First-principles data

formula & space group & theory & magnetic anisotropy constant [MJ/m³] & magnetic anisotropy energy [meV per magnetic atom] & magnetic anisotropy field [T] & magnetic hardness parameter & bound on the energy product [kJ/m³] & spin magnetisation [T] \\
\hline
intermetallic Hf$_{3}$Fe$_{8}$Ir & #160 & r2SCAN + spin-orbit coupling & 4.12 & 0.54 & 8.3 & 1.81 & 314 & 1.26 \\